When Pb$_{2}$SbNbO$_{6}$ (space group Amm2) is calculated with PBE, the m$_{e}$* is 0.61 m_e.
We ran EAM (force field) on TiWAl$_{6}$ (space group C2/m) (remark: doubtful: it relaxed to a cell whose proportions differ from the given one's by over 8%; without LO-TO splitting) and found that its ω$_{max}$(Γ) is 288 cm⁻¹.
We ran revTPSS on Li2Ca2Mg2O5 (space group P-3m1) (remark: doubtful: it includes the strain energy of another functional's geometry) and found that its formation energy per atom is -2.55 eV per atom.
We ran HSE06@PBE on WMoO$_{6}$ (space group P2$_{1}$) (-3% biaxial strain in (001), no Poisson relaxation) and found that its theoretical E$_{g}$ (direct) is 3.092 eV.